Relaxed structures from a DFT study of these cases:
- an O vacancy with added NH near the interface of amorphous HfO2 on amorphous Al2O3
- an O vacancy near the interface of amorphous HfO2 on amorphous Al2O3

They can include metastable forms and reference structures, such as a clean host or a free molecule. Learned potentials proposed many of the starting structures, and made any amorphous part.

A periodic cell (Al52HHf40NO157), relaxed in r2SCAN:
251
Lattice="11 0 0 0 11 0 0 0 23.3476" pbc="T T T"
Al 7.78 5.751 0.004
Al 3.3 7.177 0.064
O 0.752 4.529 0.154
Hf 0.045 6.574 0.243
Hf 1.174 9.525 0.368
O 2.41 0.186 0.533
Hf 4.697 2.292 0.458
O 9.667 3.109 0.529
O 3.751 5.469 0.554
O 7.096 7.269 0.631
Hf 8.168 1.857 0.808
Hf 4.512 10.001 1.01
O 10.04 8.243 1.131
Hf 8.062 8.961 1.092
O 1.681 7.621 1.26
O 4.412 7.831 1.365
O 8.582 10.985 1.415
O 7.495 4.995 1.605
O 0.978 1.962 1.672
Hf 5.393 5.823 1.842
O 6.306 9.82 1.83
O 5.074 3.751 1.947
O 4.419 1.116 2.01
O 10.236 5.693 2.031
Hf 0.083 3.789 2.154
O 0.834 9.907 2.349
O 7.059 1.77 2.584
Hf 2.335 0.729 2.742
O 3.4 9.923 2.677
O 1.669 4.414 3.049
Hf 10.729 8.266 3.1
Hf 2.954 7.985 3.167
O 8.479 9.058 3.15
Hf 8.463 5.293 3.37
O 3.976 6.279 3.375
Hf 7.363 10.903 3.386
O 9.555 3.5 3.517
O 6.618 6.51 3.465
Hf 5.292 2.615 3.666
O 1.244 7.135 3.84
O 3.45 1.846 4.091
O 9.495 6.993 4.161
O 7.08 3.961 4.298
O 9.003 0.526 4.407
O 1.272 0.825 4.425
O 4.508 4.231 4.564
Hf 2.612 5.114 4.615
Hf 7.558 7.988 4.733
O 6.407 9.751 4.757
O 10.839 9.101 4.949
Hf 8.42 2.469 4.999
O 3.309 8.448 5.045
O 6.491 1.518 5.071
Hf 10.777 0.059 5.437
Hf 5.804 5.597 5.425
O 7.873 6.007 5.547
O 1.894 3.512 5.598
O 5.868 7.577 5.889
O 4.208 0.193 5.998
Hf 10.767 7.176 6.043
Hf 2.647 1.556 6.06
O 10.318 2.001 6.086
O 10.264 5.11 6.092
O 1.521 6.045 6.208
Hf 4.699 9.253 6.159
O 8.604 8.622 6.256
O 4.001 5.718 6.604
O 4.315 2.716 6.684
O 8.256 3.209 6.817
O 1.435 10.959 6.787
Hf 5.667 1.239 7.199
Hf 0.817 4.168 7.175
O 6.41 4.926 7.232
Hf 8.536 5.156 7.304
O 7.787 0.865 7.366
O 1.087 8.201 7.369
O 9.949 10.621 7.399
Hf 7.961 9.884 7.58
O 5.944 10.174 7.708
O 1.648 2.393 7.822
Hf 2.689 6.966 7.802
O 9.786 6.951 7.789
Hf 9.51 1.796 7.984
Hf 4.72 4.192 8.016
O 3.827 8.68 8.007
Hf 0.69 9.954 8.347
O 10.103 3.83 8.443
O 3.842 0.802 8.493
O 2.133 5.057 8.459
O 5.983 2.604 8.7
O 0.035 0.856 9.342
O 8.249 5.675 9.271
O 8.433 9.3 9.387
O 4.597 5.76 9.467
O 3.746 3.24 9.566
Hf 2.215 1.702 9.666
Hf 4.321 10.256 9.651
Hf 9.395 7.321 9.795
O 2.081 10.404 9.766
O 8.819 2.02 9.868
O 0.086 8.576 9.901
O 2.519 7.085 9.954
O 5.777 8.703 10.086
O 5.956 0.25 10.415
Hf 9.024 4.018 10.364
O 1.445 3.571 10.543
Hf 2.896 4.902 10.477
H 6.741 4.828 10.723
Hf 5.565 2.438 10.787
Hf 4.506 7.371 10.765
O 10.223 5.832 10.926
N 7.118 3.92 10.997
Hf 7.271 9.764 11.062
Hf 10.144 0.981 11.227
O 3.643 1.209 11.157
O 3.538 9.09 11.313
O 8.309 7.863 11.449
Hf 1.419 9.022 11.379
O 1.15 1.418 11.695
O 8.284 0.326 11.818
O 10.116 2.995 11.837
O 4.438 3.938 11.806
O 5.897 6.612 12.145
O 10.88 10.153 12.069
Al 0.864 3.226 12.158
O 3.359 6.129 12.208
Al 10.596 6.121 12.605
Al 2.703 1.183 12.691
O 6.362 1.962 12.699
O 0.884 7.439 12.731
Al 5.057 5.204 12.841
Al 7.378 7.318 12.881
O 0.727 4.829 13.042
O 6.837 9.13 12.978
Al 8.01 1.37 13.301
O 8.879 6.031 13.341
O 2.022 10.429 13.256
O 2.159 2.868 13.394
O 9.849 0.932 13.577
Al 2.363 6.759 13.564
O 4.135 0.633 13.705
Al 0.251 10.746 13.843
O 6.421 4.514 13.925
Al 8.147 4.566 14.14
O 3.356 8.158 14.098
Al 5.552 1.513 14.173
O 8.583 2.882 14.204
Al 3.486 10.007 14.293
O 4.44 5.712 14.511
O 6.987 0.475 14.584
Al 6.769 9.71 14.644
Al 1.516 4.088 14.655
O 6.714 7.287 14.715
Al 10.183 2.173 14.899
O 0.794 1.194 14.978
Al 4.805 7.498 15.001
O 1.939 5.859 15.066
O 10.69 9.674 15.158
O 10.8 3.862 15.312
Al 5.375 4.463 15.346
O 5.105 9.443 15.251
O 5.192 2.672 15.539
O 8.12 9.188 15.672
O 8.339 5.205 15.846
O 3.042 10.808 15.831
Al 8.111 7.35 15.925
Al 2.162 1.356 16.05
O 2.372 3.218 16.003
O 9.909 7.094 16.122
O 9.529 1.255 16.267
Al 10.211 5.21 16.427
Al 9.232 10.444 16.354
Al 10.992 8.488 16.452
O 4.223 7.246 16.661
Al 2.269 6.282 16.812
O 5.823 4.893 17
O 1.564 7.95 17.128
Al 4.264 10.279 17.06
Al 5.493 2.295 17.305
Al 7.611 4.697 17.428
O 0.683 5.548 17.352
O 7.209 2.859 17.456
O 7.296 7.127 17.505
O 7.984 0.009 17.645
O 5.332 0.612 17.569
Al 8.501 1.68 17.597
O 10.304 9.721 17.601
O 2.504 1.553 17.757
Al 2.508 3.387 17.797
Al 5.536 7.55 17.806
O 9.537 4.412 17.94
O 3.151 5.158 17.918
O 5.442 9.256 17.985
O 2.893 10.071 18.241
O 4.378 3.142 18.474
Al 4.845 4.953 18.539
Al 6.715 10.325 18.638
Al 2.044 8.655 18.696
O 1.115 3.545 18.931
Al 0.135 5.065 19.031
O 9.158 2.067 19.158
O 7.601 5.159 19.155
O 5.251 6.573 19.206
Al 10.635 10.389 19.22
Al 2.636 0.518 19.282
Al 7.96 7.029 19.299
O 0.802 0.651 19.529
O 9.683 6.932 19.502
O 7.55 8.913 19.465
Al 8.798 3.855 19.626
O 0.617 9.004 19.669
O 1.077 6.273 19.984
O 3.006 7.939 19.963
O 6.663 0.446 20.112
Al 0.927 2.32 20.198
O 2.682 2.007 20.314
O 5.303 4.447 20.321
O 9.412 10.774 20.397
Al 8.24 1.276 20.531
Al 3.917 3.212 20.452
Al 10.958 7.58 20.47
O 10.254 4.247 20.557
O 3.735 10.667 20.564
O 7.784 3.037 20.84
Al 2.653 6.338 20.813
Al 5.704 6.121 21.015
O 7.224 7.045 21.011
O 2.93 4.556 21.143
Al 7.21 8.791 21.189
Al 3.936 8.907 21.167
Al 5.252 0.321 21.28
O 5.029 2.253 21.45
O 5.616 9.4 21.549
Al 6.358 3.506 21.659
O 4.294 6.988 21.737
O 0.454 2.432 21.92
O 0.057 8.111 22.169
Al 9.525 10.648 22.152
O 8.488 1.054 22.299
Al 10.371 3.891 22.373
O 6.399 5.123 22.421
O 8.357 9.335 22.429
O 1.929 6.388 22.469
O 9.438 5.559 22.727
O 3.092 8.971 22.82
Al 2.502 4.583 22.932
O 0.077 10.972 22.879
O 5.176 0.397 23.056
O 2.827 2.818 23.242
Al 1.339 1.571 23.282
O 6.617 2.741 23.295

A periodic cell (Al52HHf40NO157, charge -1, net moment 1 μB), relaxed in r2SCAN:
251
Lattice="11 0 0 0 11 0 0 0 23.3476" pbc="T T T"
Al 3.326 7.157 0.014
O 0.757 4.52 0.149
Hf 0.063 6.57 0.22
Hf 1.197 9.501 0.358
O 2.411 0.175 0.546
Hf 4.701 2.313 0.465
O 9.668 3.091 0.506
O 3.772 5.45 0.527
O 7.154 7.273 0.631
Hf 8.177 1.84 0.782
Hf 8.093 8.961 1.041
Hf 4.528 9.988 0.952
O 10.097 8.274 1.132
O 1.756 7.597 1.171
O 4.437 7.827 1.326
O 8.617 -0.001 1.478
O 7.477 4.985 1.583
O 0.984 1.952 1.685
O 6.338 9.836 1.76
Hf 5.351 5.842 1.885
O 4.403 1.185 2.036
O 5.069 3.783 1.988
O 10.207 5.696 2.027
Hf 0.069 3.793 2.157
O 0.912 9.824 2.386
O 7.059 1.769 2.628
O 3.457 9.961 2.627
Hf 2.348 0.744 2.774
O 1.638 4.426 3.052
Hf 2.891 8.043 3.081
O 8.448 9.022 3.148
Hf 10.658 8.288 3.156
Hf 8.418 5.284 3.321
O 3.895 6.321 3.344
Hf 7.406 10.892 3.341
O 9.542 3.51 3.537
O 6.602 6.495 3.491
Hf 5.274 2.66 3.703
O 1.205 7.159 3.74
O 3.449 1.877 4.154
O 9.398 6.966 4.226
O 7.092 4.012 4.338
O 1.224 0.897 4.439
O 8.932 0.585 4.516
O 4.48 4.267 4.644
Hf 2.55 5.226 4.62
O 6.349 9.8 4.713
Hf 7.423 7.968 4.752
O 3.191 8.655 4.942
O 10.765 9.165 4.971
Hf 8.352 2.546 5.082
O 6.422 1.658 5.237
Hf 10.744 0.129 5.487
O 1.86 3.579 5.59
Hf 5.645 5.598 5.708
O 7.665 6.11 5.825
O 5.699 7.648 5.858
O 4.183 0.356 6.093
Hf 2.617 1.7 6.137
O 1.273 6.088 6.116
Hf 10.481 7.226 6.133
Hf 4.597 9.363 6.071
O 10.226 2.106 6.228
O 9.991 5.137 6.158
O 8.545 8.661 6.234
O 3.739 5.979 6.429
O 1.4 0.082 6.828
O 8.04 3.225 6.936
Hf 0.597 4.207 7.05
O 4.287 2.916 7.103
Hf 5.607 1.36 7.302
O 0.873 8.229 7.391
O 9.883 10.66 7.399
Hf 8.338 5.151 7.506
O 6.179 5.035 7.584
Hf 7.895 9.918 7.595
O 7.704 0.913 7.669
Hf 2.554 6.973 7.738
O 5.856 10.202 7.708
O 1.548 2.51 7.846
O 9.511 6.966 7.887
O 3.647 8.77 7.891
Hf 9.425 1.863 8.137
O 10.005 3.865 8.422
Hf 0.649 9.994 8.368
O 1.411 5.394 8.507
O 3.803 0.853 8.589
Hf 4.791 4.132 8.808
O 5.909 2.437 9.1
O 4.036 6.053 9.19
O 10.956 0.869 9.342
O 8.367 9.341 9.379
Hf 4.285 10.076 9.491
Hf 2.203 1.72 9.606
O 8.294 5.523 9.581
O 2.097 10.4 9.747
O 2.988 3.647 9.843
Hf 9.413 7.45 9.85
O 5.732 8.536 10.008
O 10.938 8.821 9.972
O 2.18 7.341 10.113
O 8.931 2.271 10.189
O 5.878 0.083 10.48
Hf 9.462 4.204 10.512
Hf 1.846 5.303 10.477
O 0.484 3.705 10.69
Hf 4.421 7.24 10.802
O 5.506 4.191 10.859
O 10.608 6.126 10.861
Hf 5.556 2.109 11.127
Hf 7.196 9.672 11.086
O 3.704 1.416 11.173
O 3.603 9.059 11.236
Hf 10.237 0.85 11.291
O 8.166 7.774 11.35
Hf 1.488 8.968 11.416
O 1.316 1.454 11.499
O 8.422 0.133 11.928
O 3.305 5.79 12.016
O 5.841 6.554 12.153
O 10.932 10.198 12.198
Al 0.822 3.09 12.338
N 9.209 4.62 12.591
Al 5.171 4.895 12.588
Al 2.751 1.143 12.685
Al 10.484 6.126 12.75
O 0.968 7.388 12.694
O 6.635 1.801 12.786
O 10.357 2.19 12.82
H 4.622 3.255 12.855
Al 7.333 7.311 12.902
O 0.911 4.872 12.982
O 6.776 9.086 12.968
O 2.143 10.37 13.116
O 2.199 2.784 13.412
Al 2.38 6.542 13.48
O 4.229 0.55 13.595
Al 8.114 0.931 13.573
O 8.954 6.872 13.68
O 6.593 4.43 13.826
O 3.425 7.99 13.883
Al 0.342 10.473 13.977
Al 8.286 4.134 14.121
Al 5.608 1.407 14.206
Al 3.535 9.895 14.214
O 4.495 5.533 14.318
O 9.57 0.117 14.426
O 8.524 2.447 14.516
O 6.858 0.221 14.689
Al 1.601 4.027 14.681
O 6.623 7.327 14.723
Al 6.743 9.427 14.729
O 0.864 1.022 14.866
Al 10.263 1.978 14.909
Al 4.771 7.299 14.869
O 0.422 9.107 14.981
O 2.046 5.761 15.072
O 10.864 3.762 15.213
Al 5.468 4.358 15.201
O 5.016 9.32 15.232
O 5.294 2.581 15.532
Al 8.361 7.186 15.578
O 8.247 9.059 15.637
O 8.462 5.046 15.714
O 3.11 10.784 15.743
Al 2.174 1.261 16.028
O 2.408 3.108 15.995
O 10.049 6.921 16.206
Al 9.215 10.534 16.217
Al 10.309 5.083 16.397
Al 0.115 8.327 16.448
O 9.91 1.353 16.555
O 4.24 7.069 16.555
Al 2.385 6.185 16.814
O 5.852 4.831 16.891
Al 4.327 10.179 16.949
O 1.645 7.78 17.221
Al 5.607 2.227 17.299
O 0.817 5.34 17.31
O 7.431 6.912 17.346
Al 7.656 4.814 17.359
O 10.384 9.73 17.391
O 8.023 0.079 17.535
O 7.287 2.87 17.491
O 5.383 0.525 17.566
Al 8.638 1.748 17.616
Al 5.652 7.417 17.606
O 2.533 1.475 17.736
Al 2.534 3.311 17.785
O 5.56 9.139 17.789
O 9.592 4.414 17.948
O 3.215 5.057 17.961
O 2.983 9.992 18.182
O 4.46 3.053 18.457
Al 4.928 4.88 18.479
Al 6.729 10.329 18.495
Al 2.105 8.603 18.683
O 1.158 3.448 18.96
Al 0.196 4.969 18.996
O 7.614 5.138 19.143
O 5.333 6.542 19.088
Al 10.654 10.353 19.069
Al 2.701 0.444 19.232
O 9.22 2.075 19.22
Al 7.984 7.019 19.207
O 7.561 8.913 19.354
O 0.862 0.558 19.51
O 9.681 6.97 19.496
Al 8.805 3.858 19.618
O 0.626 8.969 19.574
O 1.094 6.229 19.939
O 3.028 7.905 19.977
O 6.701 0.411 20.071
Al 0.978 2.208 20.194
O 2.739 1.93 20.3
O 5.317 4.437 20.287
O 9.454 10.74 20.314
Al 3.949 3.174 20.401
Al 10.989 7.559 20.419
Al 8.259 1.262 20.512
O 3.801 10.613 20.515
O 10.261 4.266 20.557
Al 2.673 6.284 20.766
O 7.807 3.022 20.856
Al 5.754 6.117 20.929
O 7.246 7.071 20.942
O 2.954 4.506 21.126
Al 7.254 8.813 21.093
Al 3.997 8.867 21.144
Al 5.29 0.31 21.251
O 5.064 2.244 21.43
Al 6.371 3.507 21.636
O 5.669 9.398 21.568
O 4.344 6.963 21.7
O 0.477 2.401 21.907
O 0.092 8.094 22.137
Al 9.585 10.61 22.059
O 8.519 1.001 22.287
Al 10.387 3.88 22.342
O 6.443 5.13 22.361
O 1.953 6.351 22.423
O 8.398 9.322 22.382
O 9.453 5.559 22.733
O 3.128 8.969 22.785
Al 2.511 4.567 22.904
O 0.09 10.942 22.875
O 5.162 0.422 23.041
O 2.83 2.807 23.249
Al 1.352 1.561 23.291
O 6.624 2.75 23.304
Al 7.785 5.747 23.33

A periodic cell (Al52HHf40NO157), relaxed in r2SCAN:
251
Lattice="11 0 0 0 11 0 0 0 23.3476" pbc="T T T"
Al 3.311 7.164 0.022
O 0.755 4.519 0.154
Hf 0.051 6.558 0.25
Hf 1.192 9.506 0.341
Hf 4.695 2.302 0.448
O 2.418 0.173 0.534
O 9.671 3.084 0.515
O 3.759 5.455 0.532
O 7.112 7.253 0.641
Hf 8.169 1.847 0.813
Hf 4.512 9.994 0.97
O 10.046 8.23 1.149
Hf 8.06 8.943 1.084
O 1.741 7.611 1.175
O 4.422 7.83 1.33
O 8.592 10.982 1.47
O 7.484 4.969 1.595
O 0.989 1.943 1.683
O 6.311 9.827 1.797
Hf 5.363 5.825 1.852
O 4.405 1.153 2.015
O 5.065 3.762 1.964
O 10.194 5.65 2.023
Hf 0.072 3.775 2.155
O 0.871 9.864 2.352
O 7.061 1.765 2.625
O 3.43 9.935 2.651
Hf 2.346 0.725 2.757
O 1.646 4.41 3.049
Hf 2.893 7.996 3.071
Hf 10.658 8.328 3.142
O 8.436 9.029 3.165
Hf 8.429 5.26 3.342
O 3.904 6.28 3.323
Hf 7.377 10.887 3.367
O 9.54 3.475 3.53
O 6.592 6.457 3.494
Hf 5.284 2.63 3.667
O 1.176 7.178 3.707
O 3.474 1.827 4.141
O 9.414 6.96 4.184
O 7.081 3.963 4.344
O 1.253 0.855 4.442
O 8.956 0.544 4.484
O 4.502 4.226 4.616
Hf 2.602 5.159 4.605
Hf 7.452 7.929 4.733
O 6.337 9.742 4.715
Hf 8.38 2.497 5.045
O 3.206 8.525 4.958
O 10.767 9.147 4.974
O 6.439 1.552 5.155
Hf 10.76 0.097 5.477
O 1.899 3.513 5.568
Hf 5.708 5.546 5.648
O 7.74 6.043 5.748
O 5.749 7.578 5.87
O 1.329 6.053 6.049
Hf 4.632 9.278 6.021
O 4.168 0.26 6.084
Hf 2.619 1.626 6.099
O 10.055 5.084 6.117
Hf 10.531 7.182 6.078
O 10.274 2.07 6.166
O 8.564 8.615 6.215
O 3.808 5.855 6.48
O 1.41 0.016 6.825
O 8.095 3.168 6.902
O 4.33 2.813 7.003
Hf 0.636 4.133 7.012
Hf 5.64 1.238 7.19
O 0.915 8.207 7.316
O 9.898 10.619 7.409
O 7.719 0.817 7.497
O 6.27 5.001 7.527
Hf 8.422 5.103 7.473
Hf 7.914 9.831 7.585
Hf 2.55 6.95 7.662
O 5.873 10.111 7.687
O 1.586 2.424 7.83
O 9.588 6.937 7.843
O 3.688 8.695 7.84
Hf 9.424 1.782 8.066
O 10.073 3.784 8.396
O 1.466 5.35 8.414
Hf 0.646 9.934 8.361
Hf 4.859 4.033 8.626
O 3.857 0.786 8.664
O 5.991 2.364 8.935
O 4.097 5.902 9.302
O 10.99 0.816 9.369
O 8.391 9.252 9.38
Hf 4.265 9.924 9.421
O 8.405 5.471 9.511
Hf 2.2 1.654 9.612
O 3.148 3.518 9.666
O 2.116 10.34 9.75
O 2.221 7.319 9.943
Hf 9.431 7.333 9.85
O 10.982 8.693 9.919
O 8.841 2.167 9.974
O 5.772 8.44 10.016
Hf 2.166 5.236 10.299
O 5.839 10.935 10.422
Hf 9.598 4.007 10.488
O 0.764 3.797 10.576
O 5.533 3.977 10.824
Hf 5.589 1.891 10.879
Hf 4.507 7.138 10.879
O 10.516 6.08 11.031
Hf 7.227 9.591 11.06
O 3.7 1.505 11.24
O 3.626 8.965 11.248
Hf 10.181 0.814 11.289
Hf 1.512 8.882 11.359
O 8.289 7.801 11.452
O 1.266 1.448 11.592
O 8.234 0.259 11.77
H 8.369 5.54 11.753
O 3.175 5.939 12.018
O 10.129 2.669 12.098
N 8.246 4.577 12.06
Al 6.395 4.719 12.136
O 6.056 6.486 12.092
O 10.968 10.1 12.115
Al 0.833 3.175 12.244
Al 2.727 1.214 12.726
O 6.469 2.084 12.7
Al 10.711 6.296 12.803
O 1.105 7.453 12.846
Al 7.434 7.344 12.997
O 6.829 9.1 13.005
O 0.581 4.77 13.128
O 2.117 10.459 13.225
Al 8.117 1.308 13.333
O 2.216 2.918 13.365
O 4.247 0.643 13.628
O 9.044 6.485 13.645
Al 2.706 6.607 13.634
O 9.813 0.713 13.696
O 6.506 4.521 13.923
Al 0.328 10.656 13.885
Al 8.314 4.521 14.014
O 3.525 8.189 14
Al 5.618 1.544 14.197
O 8.614 2.786 14.304
Al 3.574 10.02 14.261
O 7.004 0.464 14.535
O 4.322 5.833 14.503
Al 1.492 4.094 14.688
O 6.703 7.296 14.75
Al 6.814 9.697 14.681
O 0.859 1.194 14.893
Al 10.208 2.1 14.926
Al 4.863 7.504 15.02
O 1.908 5.846 15.082
Al 5.304 4.566 15.184
O 10.82 9.617 15.223
O 5.155 9.497 15.304
O 10.818 3.787 15.373
O 5.182 2.739 15.451
O 8.216 9.158 15.615
O 8.41 5.182 15.793
Al 8.216 7.268 15.84
O 3.089 10.84 15.779
Al 2.187 1.357 16.04
O 2.396 3.211 15.992
O 9.977 7.052 16.238
O 9.652 1.196 16.338
Al 9.306 10.397 16.361
Al 10.247 5.173 16.451
Al 0.043 8.434 16.517
O 4.266 7.314 16.683
Al 2.286 6.259 16.819
O 5.824 4.881 16.899
Al 4.329 10.291 17.011
Al 5.508 2.353 17.216
O 1.613 7.914 17.165
Al 7.613 4.678 17.34
O 7.243 2.848 17.38
O 0.735 5.486 17.365
O 5.336 0.672 17.461
O 7.354 7.132 17.457
Al 8.517 1.653 17.572
O 10.331 9.678 17.643
O 8 10.978 17.6
O 2.496 1.556 17.748
Al 2.526 3.394 17.788
Al 5.606 7.588 17.791
O 3.19 5.165 17.919
O 9.579 4.388 17.95
O 5.492 9.296 18.01
O 2.937 10.072 18.198
O 4.407 3.152 18.441
Al 4.899 4.968 18.481
Al 2.106 8.656 18.694
Al 6.794 10.298 18.656
O 1.159 3.532 18.961
Al 0.158 5.037 19.037
O 9.136 2.054 19.144
O 7.604 5.133 19.083
O 5.317 6.58 19.177
Al 10.681 10.371 19.239
Al 2.682 0.508 19.252
Al 7.993 6.999 19.256
O 0.849 0.631 19.546
O 9.71 6.914 19.514
O 7.604 8.892 19.471
Al 8.809 3.847 19.593
O 0.677 8.993 19.689
O 3.058 7.919 19.947
O 1.105 6.257 19.972
O 6.695 0.44 20.1
Al 0.99 2.295 20.208
O 2.743 1.985 20.303
O 5.345 4.445 20.29
Al 3.967 3.21 20.403
O 9.445 10.78 20.401
Al 8.26 1.28 20.536
Al 10.994 7.563 20.466
O 3.783 10.647 20.533
O 10.257 4.24 20.553
Al 2.684 6.314 20.782
O 7.829 3.046 20.864
Al 5.731 6.108 20.987
O 7.262 7.012 20.995
O 2.971 4.536 21.126
Al 3.982 8.893 21.143
Al 7.244 8.754 21.188
Al 5.279 0.321 21.265
O 5.065 2.254 21.433
O 5.658 9.39 21.561
Al 6.382 3.503 21.652
O 4.325 6.975 21.721
O 0.475 2.42 21.917
Al 9.538 10.636 22.148
O 0.071 8.099 22.177
O 8.475 1.023 22.316
Al 10.375 3.88 22.356
O 6.404 5.116 22.414
O 1.941 6.359 22.433
O 8.381 9.316 22.435
O 9.445 5.551 22.73
O 3.115 8.974 22.781
Al 2.507 4.574 22.905
O 0.076 10.965 22.897
O 5.17 0.41 23.044
O 2.826 2.811 23.239
Al 1.348 1.562 23.289
O 6.624 2.742 23.309
Al 7.782 5.735 23.344
